Simulation summary

- Zr3As2, (001) film, about 10 Å thick, with Hf for the outermost Zr: DFT-HSE06 work function 4.1 eV
- dizirconium carbide (Zr2C), (001) film, with a thickness of about 9 Å: DFT-r2SCAN work function 3.5 eV
- theta-CuGa2 (P4/mmm), (001) surface plane, d_slab = 5.8 Å: DFT (LDA) work function 4.7 eV
- AlB2-type hafnium diboride (P6/mmm), (10-11) surface plane, d_slab = 14.9 Å: DFT-r2SCAN work function 4.3 eV; vs expt.: HfB2 (P6/mmm): work function 3.83 eV
- ordered TaNiGe0.5Si0.5 (Pmc21), (010) surface plane, d_slab = 7.1 Å: DFT-HSE06 work function 4.3 eV
- ZrAg2In (P4mm), (110) surface plane, d_slab = 4.5 Å: DFT-PBEsol work function 4.2 eV
- Y2AsSb (P63/mmc), (11-20) surface, 6.2 Å film: DFT-PBEsol work function 3.9 eV
- CsBiN (C2/m), (110) surface, 9.2 Å film: DFT-PBEsol work function 2.1 eV
- Ca4PtAu (C2/c), (001) surface plane, d_slab = 8.2 Å: WC work function 2.1 eV
- YRh2Sn (P63/mmc), (10-10) surface plane, d_slab = 11.5 Å: N12 work function 3.6 eV
- Fe4CoSi (P4/mmm), (110) surface plane, d_slab = 7.9 Å: HISS work function 4.6 eV
- SrMg2PtIn (I4mm), (100) surface, 13.1 Å film: WC work function 3.3 eV